Compound	Space group	Functional	Remark	Formation energy per atom [eV per atom]
Ge₂Si₃	C2/m	DFT (LDA)	doubtful: it includes the strain energy of another functional's geometry	0.02